Simulation summary

formula & system & functional & remark & quadrupole interaction constant eQV_zz/h for zirconium-91 [MHz] & spin density integrated over the atom's Voronoi cell [electrons] \\
\hline
monoclinic zirconia & C–F defect pair (C_O–F_O), charge 0, spin 1/2, on the O site with 4 Zr at a mean 2.21 Å and the O site with 3 Zr at a mean 2.09 Å, about C1 symmetry, nucleus: Zr with 6 O at 2.08 to 2.26 Å and 1 C at 2.27 Å, 2.27 Å from the atom with the most spin & PBEsol on HSE06 geometries & this charge is never the stable one & -21.9 & 0.029 \\